Simulation summary

Formula, Space group, Theory, Remark, E_f [eV per atom], expt.
BaSr2CaS4, P2/m, PET-OMat-S (machine-learned potential), -, -2.10, -
hexagonal LiCaScF6, P-6, RPA@r²SCAN, -, -3.88, -
cubic Mn4Rh4BiSb3, P-43m, TM, doubtful: it includes the strain energy of another functional's geometry, -0.19, -
trigonal In3Ga3P4As2, P3m1, LDA, doubtful: it includes the strain energy of another functional's geometry, -0.25, -
Ta4CP2N, P-3m1, r²SCAN+SOC, doubtful: it includes the strain energy of another functional's geometry, -0.81, -
Na2InPb, F-43m, PBEsol, -, -0.12, -
PbSiO3, Pm-3m, HSE06, -, -1.79, PbSiO3 (phase not stated): formation enthalpy -1145.7 kJ/mol (298 K)
tetragonal SrCaLa2Rh, P4/mmm, r²SCAN+SOC, -, -0.32, -